double perovskite Ca₂FeMoO₆, (010) surface plane, 5.5 Å film by GGA-PBEsol -> ionization potential 3.23 eV
orthorhombic MoPt₂Si₃ in Pmc2₁, No. 26, Ag substitutional on Pt (10-fold site), 1 in 8 by r²SCAN -> lattice constant a 3.475 Å, lattice constant b 9.256 Å, lattice constant c 5.530 Å, mean distance from the doped site to its 10 nearest neighbours 2.707 Å, change in volume per atom 0.739 %
cubic Ca₂HgSn in Fm3̄m, No. 225, Ag substitutional on Hg, 1 in 8 by rVV10 (remark: doubtful: it includes the strain energy of another functional's geometry) -> substitution energy 0.34 eV
rhombohedral Pd₃AuBi₆Sb₂ in R3̄, No. 148, (0001) surface plane, 11.9 Å film by r²SCAN -> density of states within about 0.2 eV of the Fermi level 0.548 states/eV per atom
SrPt2SnAs in P21/m, (010) surface, 4.5 Å film by GGA-PBEsol -> density of states within about 0.2 eV of the Fermi level 0.408 states/eV per atom
Hf4Ni3P8 in P-4m2, Zr substituting for Hf (10-fold site), 12.5% Zr by HSE06 -> density of states within about 0.4 eV of the Fermi level 0.259 states/eV per atom
cubic TiRhCu₄ in F4̄3m, No. 216 by r²SCAN -> lattice constant a 6.700 Å, density 8.943 g/cm³, mean distance to the nearest neighbour 2.503 Å, mean distance from Ti to its 16 nearest neighbours 2.809 Å
tetragonal PdCu₂In in P4/mmm, No. 123, neutral Pd antisite on the In site, 32-atom cell, from the pure elements by rev-vdW-DF2 (remark: doubtful: it includes the strain energy of another functional's geometry) -> formation energy -0.27 eV
monoclinic Ca₄Rh₂Zn₃ in C2/m, No. 12 by SG4 (remark: doubtful: it includes the strain energy of another functional's geometry) -> formation energy -0.31 eV per atom
ZnTe in Pmmn, Ga substituting for Zn (site 1 of 2), 1 in 12 by MACE-MPA-0+D3(BJ) (machine-learned potential) (remark: doubtful: it relaxed to a cell whose proportions differ from the given one's by over 8%) -> substitution energy 0.12 eV
rhombohedral FeCoPtNi in R3m, No. 160, (112̄0) surface plane, 7.8 Å film by HSE06 (remark: doubtful: the run may have ended in a false, metastable or unconverged electronic or spin state) -> density of states within about 0.2 eV of the Fermi level 0.261 states/eV per atom, spin polarisation near the Fermi level 18.69 %, largest spin moment on one atom 3.326 μB
tetragonal Zn₅SeTe₄ in I4̄m2, No. 119, (100) surface plane, 8.5 Å film by r²SCAN -> calculated smallest direct gap 2.077 eV
SrH4N2 in I41/amd, (001) surface, 13.6 Å film by HSE06 -> calculated smallest direct gap 3.377 eV
tetragonal VGeO₄ in I4̄, No. 82, neutral native vanadium interstitial, 30-atom cell by HISS (remark: doubtful) -> calculated widest gap near the Fermi level 1.812 eV
tetragonal Ca₄MgAg₃ in P4/mmm, No. 123, Au substitutional on Ag (site 2 of 3), 1 in 12 by GGA-PBEsol -> density of states within about 0.4 eV of the Fermi level 0.724 states/eV per atom
YURh4B4C2 in Cmmm by MGGAC -> net magnetic moment 0.18 μB per atom
monoclinic SrBiO₂Br in P2₁/m, No. 11, (010) surface plane, 8.5 Å film by HSE12 -> calculated band gap 4.61 eV
Pt2AgTe3 in P-3m1, (0001) surface, 15.5 Å film by r²SCAN -> density of states within about 0.2 eV of the Fermi level 0.122 states/eV per atom
hexagonal La₃Rh₂PtSn₃ in P6̄2m, No. 189, (101̄0) surface plane, 6.5 Å film by PBEsol+DMFT -> largest lasting moment of a d shell in the paramagnet 0.021 μB, largest instantaneous moment of a d shell 1.155 μB, mass enhancement of the quasiparticles 1.017
tetragonal V₄MnAl in P4/mmm, No. 123, Nb substitutional on vanadium (next to 4 Al, 1 Mn and 9 V), 1 in 16 by HSE06 -> substitution energy 0.29 eV
tetragonal Ir₅GaAl₄ in P4/mmm, No. 123, neutral Ga antisite on the Ir site (site 1 of 3), 40-atom cell, from the pure elements by rMS-RPBEl (remark: doubtful: it includes the strain energy of another functional's geometry) -> formation energy 2.70 eV
Y4PtZn2Al in R-3m, (11-20) surface, 5.0 Å film by GGA-PBEsol -> surface energy 1.15 J/m²
orthorhombic Cu₂FeGeSe₄ in Fmm2, No. 42, Bi substitutional on Ge, 1 in 4 by HSE12s -> net spin moment of the cell 0.010 μB, largest spin moment on one atom 3.574 μB
triclinic V₂SeS₃N₆Cl₄ in P1, No. 1 by PET-OMat-S+D3(BJ) (machine-learned potential) -> volume 18.5 Å³ per atom